Task: estimate the r²SCAN result for tetragonal Br₂Cl₄K₂Mn [I4/mmm] (+2.4% (001) biaxial strain, out-of-plane dimension fixed) (remark: without LO-TO splitting).
Answer: highest Γ-point phonon frequency 344 cm⁻¹